Computed values

Calculations on the reaction AlMe3 → AlC2H6* + CH3* (AlMe3 = trimethylaluminium) on amorphous SiO2 with 4.1 OH per nm² (1.45 nm² cell, gas at 10 Pa) with transition-state theory on ωB97M-V//r2SCAN+rVV10 (remark: r2SCAN+rVV10 missed its lab check on sticking probabilities; one patch of a glass that a learned potential made; the slab has a lower form; with estimated vibrations) yield a log10 of the net rate per site in s⁻¹, ignoring competing reactions (150 °C) of -19.9, a log10 of the net rate per site in s⁻¹, ignoring competing reactions (250 °C) of -16.3, a log10 of the net rate per site in s⁻¹, ignoring competing reactions (350 °C) of -13.9 and a log10 of the net rate per site in s⁻¹, ignoring competing reactions (450 °C) of -12.1.